DFT results

With r2SCAN+rVV10, we obtain for TlPuSn2Cl8 (P-1) a Pu spin moment magnitude (with SOC) of 4.55 μB and a total spin magnetic moment with spin-orbit coupling of 4.85 μB per formula unit.
With r2SCAN+U+rVV10, we obtain for KTlFeBr5 (potassium thallium iron bromide) (C2/c) a Fe spin moment magnitude (with SOC) of 3.86 μB.